Calculated properties

Calculations on the reaction O-H* + InCp → O-In* + CpH (InCp = (cyclopentadienyl)indium) on OH-terminated amorphous HfO2 (6.7 OH nm⁻²) (1.19 nm² cell, gas at 10 Pa) with transition-state theory on ωB97M-V//r2SCAN+rVV10 (remark: r2SCAN+rVV10 missed its lab check on sticking probabilities; one patch of a glass that a learned potential made) yield a log10(r_net / s⁻¹) per site at 150 °C, competing reactions neglected of -1.3, a log10(r_net / s⁻¹) per site at 250 °C, competing reactions neglected of -1.0, a log10(r_net / s⁻¹) per site at 350 °C, competing reactions neglected of -0.8 and a log10(r_net / s⁻¹) per site at 450 °C, competing reactions neglected of -0.7.